Simulation summary

Co1 Fe3 (Cmmm, no. 65)
functional: LDA
remark: doubtful: it includes the strain energy of another functional's geometry
formation energy from the elements: 0.04 eV per atom

Co9 Hf2 Nb1 (R-3m, no. 166)
functional: r2SCAN
remark: doubtful: a missing or small moment may come from starting with too little spin, or none
formation energy from the elements: -0.03 eV per atom